Calculated properties

hybrid DFT (HSE06) predicts that plumbous oxide (space group Cmcm) has a calculated band gap Eg of 2.12 eV. Measurements on PbO (litharge (α, tetragonal), P4/nmm) find a band gap of 1.9 eV.
DFT (r2SCAN) predicts that the Y-Mn-Fe compound YMnFe (space group Imma) has a Bader partial charge averaged over Y sites of 1.41 e, a Bader partial charge averaged over Mn sites of -0.54 e and a Bader partial charge averaged over Fe sites of -0.87 e.
r²SCAN+rVV10 gives BiHgO2Cl (space group P2_1/m) a hole DOS effective mass of 9.6 m0, an effective DOS Nv (T = 300 K) of 7.5e+20 cm^-3 and an energy separation ΔE to the next valence band of 0.00 eV.
r²SCAN+rVV10 predicts that C11H10ClCuN3O2 (space group P-1) has a bulk modulus K of 16 GPa.
DFT (r2SCAN) predicts that the Na-Ag-Cd compound Na2Ag3Cd (space group R-3m) has an unscreened intraband plasma energy of 4.70 eV, a lowest plasmon energy of 7.51 eV, a −ε1/ε2 at 633 nm of 2.7, a solar absorptance αs (opaque) of 17 %, a luminous transmittance of a 10 nm thick film of 44 % and a width of the photon-energy range with hyperbolic dispersion of 0.00 eV.
DFT (r2SCAN) predicts that lanthanum bismuth indium oxide (La2BiInO7) (space group Imma) has an electron effective mass along a of 0.42 m0, an electron effective mass me* along the c direction of 0.48 m0 and an electron effective mass me* along the b direction of 0.51 m0.
hybrid DFT (HSE06) gives scandium titanium sulfide (ScTi3S6) (space group P-1) a largest absolute integrated magnetization in any Ti atomic sphere of 0.74 μB.
DFT (r2SCAN) predicts that the Sr-Mg-Au compound SrMg11Au (space group C2/m) has a bulk modulus K of 41 GPa.
r²SCAN+rVV10 gives RbIn2AcI6 (space group R3) a Rb 4p orbital occupancy per atom of 6.0, an occupied Rb 4p band center relative to the valence band maximum of -10.95 eV, an In 5s orbital occupancy per atom of 1.9, an occupied In 5s band center relative to the valence band maximum of -2.85 eV, an In 5p orbital occupancy per atom of 1.0 and an Ac 6d orbital occupancy per atom of 1.7.
DFT (r2SCAN) gives HfZr3Nb8 (space group R3m) an elastic constant C11 of 178 GPa, an elastic constant C12 of 126 GPa, an elastic constant C13 of 127 GPa, an elastic constant C33 of 176 GPa, an elastic constant C44 of 26.1 GPa and an elastic constant C14 of 1.2 GPa.
r²SCAN shifted to the HSE06 gap gives NpPu4O10 (space group I4/m) a refractive index in the long-wavelength limit of 2.48, an ion-clamped dielectric constant of 6.14, a refractive index at a wavelength of 589 nm of 2.84, a Δn (long-wavelength limit) of 0.008, a 589 nm birefringence of 0.038 and a lowest photon energy with direct absorption coefficient α_dir ≥ 1 μm⁻¹ of 2.33 eV.
DFT (r2SCAN) predicts that niobium sulfide (Nb3S4) (space group P6_3/m) has an elastic constant C11 of 140 GPa, an elastic constant C12 of 47.3 GPa, an elastic constant C13 of 77.0 GPa, an elastic constant C33 of 193 GPa and an elastic constant C44 of 68.7 GPa.
DFT (r2SCAN) predicts that La2Y2Ge2O (space group I4/mmm) has a bulk modulus K of 77 GPa.
hybrid DFT (HSE06) gives iron vanadium selenide (Fe2VSe4) (space group C2/m) a smallest principal electron effective mass of 0.20 m0, a conduction-band effective mass along the heaviest axis of 8.4 m0, an electron density-of-states effective mass of 0.96 m0, an effective density of states in the conduction band at 300 K of 2.4e+19 cm^-3, an effective hole mass of 0.23 m0 and a hole effective mass along the lightest direction of 0.12 m0.
DFT (r2SCAN) gives cerium nickel germanide (CeNiGe2) (space group Cmcm) an elastic shear modulus of 56.3 GPa, a Young modulus of 141 GPa, a Poisson ratio (ν) of 0.26, a mass density of 7.65 g/cm^3, a bulk modulus of elasticity of 96.0 GPa and a universal anisotropy factor AU of 0.13.
DFT (r2SCAN) predicts that barium niobium oxide (Ba2NbO4) (space group I4/mmm) (remark: metallic, and in good metals electrons carry most of the heat) has a ratio of bulk modulus to shear modulus of 2.23, a speed of longitudinal sound waves of 5.54 km/s, a speed of sound (transverse waves) of 2.93 km/s, an average sound speed v_avg of 3.28 km/s, a θ_Debye of 386 K and a minimum phonon thermal conductivity of 0.99 W/(m·K).